Simulation summary

With HSE06 on r²SCAN geometries, we obtain for a Zn atom (neighbours O at 1.92, 1.92 and 1.97 Å; H at 1.80 and 1.92 Å; nearest metal Zn at 2.94 Å; 1.8 Å from the defect) at an O vacancy holding two H (charge +1; as two H on metals; the missing O was bonded to 1 In, 1 Ga and 2 Zn; nearest metals Ga at 1.7 Å, Zn at 1.9 Å, Zn at 2.3 Å, In at 2.8 Å and Zn at 3.5 Å) in amorphous In-Ga-Zn oxide (In:Ga:Zn = 1:3:2) (remark: a learned potential made the glass; this form is never the stable one in HSE06) a net s spin on the atom (in its PAW sphere) of -0.002 electrons, a net p spin on the atom (in its PAW sphere) of 0.016 electrons and a net d spin on the atom (in its PAW sphere) of 0.041 electrons.
With HSE06 on r²SCAN geometries, we obtain for an H atom (neighbours Ga at 1.54 Å (which has 3 O); nearest O at 2.24 and 2.62 Å) at an O vacancy holding one H (charge 0; as H on metal; the missing O was bonded to 2 Ga and 1 Zn; nearest metals Zn at 2.1 Å, In at 2.1 Å, In at 2.5 Å, Ga at 3.2 Å and Ga at 3.6 Å) in a-InGaZnO (In:Ga:Zn = 2:3:1) (remark: a learned potential made the glass; this form is never the stable one in HSE06) a net s spin on the atom (in its PAW sphere) of 0.001 electrons.
Calculations on an In atom (neighbours O at 2.10, 2.15, 2.15, 2.18 and 2.19 Å; nearest metal Zn at 2.92 Å; 4.38 Å from the defect) at an O vacancy (charge +1; the missing O was bonded to 3 In; nearest metals In at 1.8 Å, In at 2.0 Å, In at 2.2 Å, Zn at 3.2 Å and Zn at 3.4 Å) in amorphous InGaZnO4 of low density (4.75 g/cm³) with LAK on r²SCAN geometries (remark: a learned potential made the glass; this form is never the stable one in HSE06) yield a net s spin on the atom (in its PAW sphere) of 0.004 electrons, a net p spin on the atom (in its PAW sphere) of 0.000 electrons and a net d spin on the atom (in its PAW sphere) of 0.001 electrons.
Calculations on a Zn atom (neighbours O at 1.97, 1.97, 1.99 and 2.01 Å; nearest metal Zn at 2.75 Å; 2.27 Å from the defect) at interstitial H (charge 0; as H on metal; nearest metals Zn at 1.7 Å, In at 2.0 Å, Zn at 2.3 Å, In at 2.8 Å and In at 2.9 Å) in amorphous In-Zn oxide (In:Zn = 1:2) with DFT (r2SCAN) (remark: a learned potential made the glass; the structure isn't a minimum in HSE06; this form is never the stable one in HSE06) yield a net s spin on the atom (in its PAW sphere) of -0.002 electrons, a net p spin on the atom (in its PAW sphere) of -0.003 electrons and a net d spin on the atom (in its PAW sphere) of 0.006 electrons.
Calculations on an In atom (neighbours O at 2.08, 2.11, 2.13, 2.20 and 2.34 Å; H at 2.01 Å; nearest metal Zn at 3.12 Å; 2.01 Å from the defect) at an O vacancy holding two H (charge +1; as two H on metals; the missing O was bonded to 2 In, 1 Ga and 1 Zn; nearest metals In at 2.1 Å, In at 2.1 Å, Ga at 2.3 Å, Zn at 2.8 Å and Ga at 3.3 Å) in a-InGaZnO (In:Ga:Zn = 3:1:2) with DFT (r2SCAN) (remark: a learned potential made the glass; this form is never the stable one in HSE06) yield a net s spin on the atom (in its PAW sphere) of -0.002 electrons, a net p spin on the atom (in its PAW sphere) of -0.002 electrons and a net d spin on the atom (in its PAW sphere) of -0.001 electrons.
With HSE06 on r²SCAN geometries, we obtain for an H atom (neighbours In at 1.77 Å (which has 4 O), In at 1.91 Å (5 O); nearest O at 2.34 and 2.67 Å) at an O vacancy holding one H (charge 0; as H on metal; the missing O was bonded to 3 In and 1 Ga; nearest metals In at 1.6 Å, Ga at 2.2 Å, In at 2.3 Å, In at 3.3 Å and Ga at 3.6 Å) in amorphous oxide of In and Ga in the atomic ratio 1:1 (remark: a learned potential made the glass; this form is never the stable one in HSE06) a net s spin on the atom (in its PAW sphere) of 0.003 electrons.
With DFT (r2SCAN), we obtain for an O atom (neighbours Ga at 1.87 Å (which has 4 O), Ga at 1.90 Å (4 O), Zn at 2.05 Å (4 O), Zn at 2.19 Å (4 O); H at 2.22 Å; 2.22 Å from the defect) at interstitial H (charge 0; as H on metal; nearest metals Zn at 1.8 Å, Zn at 1.8 Å, Ga at 2.4 Å, Ga at 2.7 Å and Zn at 3.0 Å) in a-InGaZnO (In:Ga:Zn = 1:3:6) (remark: a learned potential made the glass; the structure isn't a minimum in HSE06; this form is never the stable one in HSE06) a net s spin on the atom (in its PAW sphere) of 0.005 electrons and a net p spin on the atom (in its PAW sphere) of 0.064 electrons.
Calculations on a Ga atom (neighbours O at 1.83, 1.83, 1.85 and 1.89 Å; nearest metal Ga at 2.87 Å; 2.71 Å from the defect) at interstitial H (charge 0; as H on metal; nearest metals Zn at 1.8 Å, Ga at 2.7 Å, Zn at 2.9 Å, In at 2.9 Å and In at 3.2 Å) in a-InGaZnO (In:Ga:Zn = 1:1:2) with DFT (r2SCAN) (remark: a learned potential made the glass; the structure isn't a minimum in HSE06; this form is never the stable one in HSE06) yield a net s spin on the atom (in its PAW sphere) of -0.001 electrons, a net p spin on the atom (in its PAW sphere) of -0.002 electrons and a net d spin on the atom (in its PAW sphere) of 0.000 electrons.
Calculations on an In atom (neighbours O at 2.08, 2.09, 2.15, 2.20 and 2.32 Å; nearest metal Zn at 2.99 Å; 4.6 Å from the defect) at an O vacancy (charge +1; the missing O was bonded to 2 In and 2 Zn; nearest metals In at 1.8 Å, Zn at 1.8 Å, Zn at 2.4 Å, In at 2.4 Å and Zn at 3.7 Å) in amorphous In-Ga-Zn oxide (In:Ga:Zn = 2:1:3) with DFT (r2SCAN) (remark: a learned potential made the glass; it may ionize in a larger cell; this form is never the stable one in HSE06) yield a net s spin on the atom (in its PAW sphere) of 0.005 electrons, a net p spin on the atom (in its PAW sphere) of 0.002 electrons and a net d spin on the atom (in its PAW sphere) of 0.001 electrons.
With LAK on r²SCAN geometries, we obtain for a Zn atom (neighbours O at 1.96, 1.99, 2.13 and 2.22 Å; H at 1.86 Å; nearest metal Zn at 2.77 Å; 1.86 Å from the defect) at an O vacancy holding one H (charge 0; as H on metal; the missing O was bonded to 4 Zn; nearest metals Zn at 1.9 Å, Zn at 1.9 Å, Zn at 1.9 Å, Zn at 2.7 Å and Zn at 2.9 Å) in amorphous oxide of Ga and Zn in the atomic ratio 1:5 (remark: a learned potential made the glass; it may ionize in a larger cell; this form is never the stable one in HSE06) a net s spin on the atom (in its PAW sphere) of 0.007 electrons, a net p spin on the atom (in its PAW sphere) of 0.008 electrons and a net d spin on the atom (in its PAW sphere) of 0.004 electrons.
With HSE06 on r²SCAN geometries, we obtain for an O atom (neighbours Zn at 1.93 Å (which has 4 O), In at 2.04 Å (4 O), In at 2.21 Å (5 O), In at 2.30 Å (5 O); 2.46 Å from the defect) at an O vacancy (charge +1; the missing O was bonded to 2 In and 1 Ga; nearest metals In at 1.7 Å, Ga at 2.0 Å, In at 2.3 Å, In at 3.0 Å and In at 3.4 Å) in a-InGaZnO (In:Ga:Zn = 3:1:1) (remark: a learned potential made the glass; it may ionize in a larger cell; this form is never the stable one in HSE06) a net s spin on the atom (in its PAW sphere) of 0.010 electrons and a net p spin on the atom (in its PAW sphere) of 0.093 electrons.
Calculations on a Zn atom (neighbours O at 1.92, 2.00, 2.08 and 2.20 Å; H at 1.87 Å; nearest metal Zn at 2.60 Å; 1.87 Å from the defect) at an O vacancy holding one H (charge 0; as H on metal; the missing O was bonded to 2 In and 2 Zn; nearest metals Zn at 1.9 Å, Zn at 2.1 Å, In at 2.1 Å, In at 2.3 Å and In at 3.7 Å) in amorphous In-Ga-Zn oxide (In:Ga:Zn = 5:1:6) with DFT (r2SCAN) (remark: a learned potential made the glass; this form is never the stable one in HSE06) yield a net s spin on the atom (in its PAW sphere) of 0.005 electrons, a net p spin on the atom (in its PAW sphere) of 0.009 electrons and a net d spin on the atom (in its PAW sphere) of 0.021 electrons.
With HSE06 on r²SCAN geometries, we obtain for an In atom (neighbours O at 2.05, 2.06, 2.13, 2.24 and 2.55 Å; nearest metal In at 3.40 Å; 2.56 Å from the defect) at interstitial H (charge 0; as H on metal; nearest metals In at 2.2 Å, In at 2.6 Å, Ga at 2.6 Å, In at 2.7 Å and In at 3.0 Å) in a-InGaZnO (In:Ga:Zn = 4:1:1) (remark: a learned potential made the glass; the structure isn't a minimum in HSE06; this form is never the stable one in HSE06) a net s spin on the atom (in its PAW sphere) of -0.003 electrons, a net p spin on the atom (in its PAW sphere) of -0.001 electrons and a net d spin on the atom (in its PAW sphere) of 0.002 electrons.
Calculations on an In atom (neighbours O at 1.95, 2.03, 2.04 and 2.07 Å; nearest metal In at 3.12 Å; 4.68 Å from the defect) at an O vacancy (charge +1; the missing O was bonded to 2 In and 1 Ga; nearest metals Ga at 1.9 Å, In at 2.0 Å, In at 2.7 Å, In at 3.3 Å and In at 3.5 Å) in amorphous oxide of In and Ga in the atomic ratio 2:1 with DFT (r2SCAN) (remark: a learned potential made the glass; it may ionize in a larger cell; this form is never the stable one in HSE06) yield a net s spin on the atom (in its PAW sphere) of 0.002 electrons, a net p spin on the atom (in its PAW sphere) of 0.001 electrons and a net d spin on the atom (in its PAW sphere) of 0.000 electrons.
Calculations on an O atom (neighbours Ga at 1.81 Å (which has 3 O), In at 2.11 Å (5 O), In at 2.15 Å (6 O); 2.98 Å from the defect) at an O vacancy (charge +1; the missing O was bonded to 2 In and 2 Ga; nearest metals Ga at 1.8 Å, Ga at 2.2 Å, In at 2.5 Å, In at 2.6 Å and In at 3.6 Å) in amorphous oxide of In and Ga in the atomic ratio 3:1 with LAK on r²SCAN geometries (remark: a learned potential made the glass; it may ionize in a larger cell; this form is never the stable one in HSE06) yield a net s spin on the atom (in its PAW sphere) of 0.007 electrons and a net p spin on the atom (in its PAW sphere) of 0.048 electrons.
With DFT (r2SCAN), we obtain for an In atom (neighbours O at 2.13, 2.18, 2.20, 2.22 and 2.46 Å; nearest metal Zn at 3.15 Å; 1.93 Å from the defect) with the most spin in its sphere at an O vacancy (charge +1; the missing O was bonded to 1 In, 1 Ga and 1 Zn; nearest metals In at 1.9 Å, Zn at 2.0 Å, Ga at 2.7 Å, Zn at 3.4 Å and Ga at 3.5 Å) in a-InGaZnO (In:Ga:Zn = 1:2:1) (remark: a learned potential made the glass; it may ionize in a larger cell; this form is never the stable one in HSE06) a net s spin on the atom (in its PAW sphere) of 0.120 electrons, a net p spin on the atom (in its PAW sphere) of 0.063 electrons and a net d spin on the atom (in its PAW sphere) of 0.004 electrons.
Calculations on a Zn atom (neighbours O at 1.93, 1.97 and 2.01 Å; nearest metal Zn at 2.78 Å; 1.67 Å from the defect) with the most spin in its sphere at an O vacancy (charge +1; the missing O was bonded to 1 In and 2 Zn; nearest metals Zn at 1.7 Å, Zn at 1.9 Å, In at 2.1 Å, Zn at 3.4 Å and Zn at 3.5 Å) in amorphous oxide of In and Zn in the atomic ratio 1:1 with LAK on r²SCAN geometries (remark: a learned potential made the glass; this form is never the stable one in HSE06) yield a net s spin on the atom (in its PAW sphere) of 0.053 electrons, a net p spin on the atom (in its PAW sphere) of 0.058 electrons and a net d spin on the atom (in its PAW sphere) of -0.002 electrons.
Calculations on an O atom (neighbours Ga at 1.82 Å (which has 3 O), Ga at 1.85 Å (5 O), Ga at 2.06 Å (5 O); 3.77 Å from the defect) at interstitial H (charge 0; as a hydroxyl; nearest metals Ga at 2.4 Å, Ga at 2.6 Å, Ga at 2.6 Å, Ga at 3.2 Å and Ga at 3.2 Å) in amorphous Ga₂O₃ with HSE06 on r²SCAN geometries (remark: a learned potential made the glass; this form is never the stable one in HSE06) yield a net s spin on the atom (in its PAW sphere) of 0.008 electrons and a net p spin on the atom (in its PAW sphere) of 0.047 electrons.
Calculations on a Ga atom (neighbours O at 1.83, 1.86 and 1.87 Å; nearest metal Zn at 2.77 Å; 1.63 Å from the defect) with the most spin in its sphere at an O vacancy (charge +1; the missing O was bonded to 3 Ga; nearest metals Ga at 1.6 Å, Ga at 1.9 Å, Ga at 2.2 Å, Zn at 3.4 Å and Ga at 3.5 Å) in amorphous oxide of Ga and Zn in the atomic ratio 2:1 with LAK on r²SCAN geometries (remark: a learned potential made the glass; this form is never the stable one in HSE06) yield a net s spin on the atom (in its PAW sphere) of 0.069 electrons, a net p spin on the atom (in its PAW sphere) of 0.087 electrons and a net d spin on the atom (in its PAW sphere) of 0.007 electrons.
Calculations on an O atom (neighbours Zn at 1.98 Å (which has 4 O), Zn at 1.98 Å (5 O), Ga at 2.13 Å (5 O), In at 2.24 Å (5 O); 3.35 Å from the defect) at an O vacancy (charge +1; the missing O was bonded to 1 In, 1 Ga and 1 Zn; nearest metals Ga at 1.7 Å, In at 2.0 Å, Zn at 2.5 Å, Ga at 3.2 Å and Ga at 3.5 Å) in a-InGaZnO (In:Ga:Zn = 1:4:1) with HSE06 on r²SCAN geometries (remark: a learned potential made the glass; this form is never the stable one in HSE06) yield a net s spin on the atom (in its PAW sphere) of 0.006 electrons and a net p spin on the atom (in its PAW sphere) of 0.066 electrons.
With LAK on r²SCAN geometries, we obtain for a Zn atom (neighbours O at 1.98, 2.00, 2.05 and 2.16 Å; H at 1.76 Å; nearest metal Ga at 3.05 Å; 1.76 Å from the defect) at interstitial H (charge 0; as H on metal; nearest metals Zn at 1.8 Å, Ga at 2.6 Å, Ga at 2.7 Å, Ga at 2.8 Å and Ga at 2.9 Å) in amorphous oxide of Ga and Zn in the atomic ratio 1:1 (remark: a learned potential made the glass; this form is never the stable one in HSE06) a net s spin on the atom (in its PAW sphere) of -0.002 electrons, a net p spin on the atom (in its PAW sphere) of 0.012 electrons and a net d spin on the atom (in its PAW sphere) of 0.071 electrons.
Calculations on a Ga atom (neighbours O at 1.82, 1.85 and 1.87 Å; nearest metal In at 3.10 Å; 1.72 Å from the defect) with the most spin in its sphere at an O vacancy (charge +1; the missing O was bonded to 1 In, 1 Ga and 1 Zn; nearest metals Ga at 1.7 Å, In at 2.3 Å, Zn at 2.4 Å, In at 2.9 Å and Zn at 3.2 Å) in a-InGaZnO (In:Ga:Zn = 4:2:3) with LAK on r²SCAN geometries (remark: a learned potential made the glass; it may ionize in a larger cell; this form is never the stable one in HSE06) yield a net s spin on the atom (in its PAW sphere) of 0.091 electrons, a net p spin on the atom (in its PAW sphere) of 0.090 electrons and a net d spin on the atom (in its PAW sphere) of 0.006 electrons.
With HSE06 on r²SCAN geometries, we obtain for a Ga atom (neighbours O at 1.91, 1.92, 1.95, 2.02 and 2.06 Å; nearest metal Ga at 2.96 Å; 5.12 Å from the defect) at an O vacancy (charge +1; the missing O was bonded to 4 Ga; nearest metals Ga at 1.9 Å, Ga at 2.2 Å, Ga at 2.3 Å, Ga at 2.4 Å and Ga at 3.5 Å) in amorphous In-Ga oxide (In:Ga = 1:5) (remark: a learned potential made the glass; it may ionize in a larger cell; this form is never the stable one in HSE06) a net s spin on the atom (in its PAW sphere) of 0.006 electrons, a net p spin on the atom (in its PAW sphere) of 0.003 electrons and a net d spin on the atom (in its PAW sphere) of 0.001 electrons.
With DFT (r2SCAN), we obtain for an In atom (neighbours O at 2.05, 2.13, 2.20, 2.21 and 2.37 Å; H at 2.20 Å; nearest metal In at 3.09 Å; 2.2 Å from the defect) at interstitial H (charge 0; as H on metal; nearest metals Zn at 1.7 Å, In at 2.2 Å, Zn at 2.6 Å, Ga at 3.0 Å and Ga at 3.2 Å) in amorphous In-Ga-Zn oxide (In:Ga:Zn = 5:1:3) (remark: a learned potential made the glass; the structure isn't a minimum in HSE06; this form is never the stable one in HSE06) a net s spin on the atom (in its PAW sphere) of -0.004 electrons, a net p spin on the atom (in its PAW sphere) of 0.002 electrons and a net d spin on the atom (in its PAW sphere) of 0.007 electrons.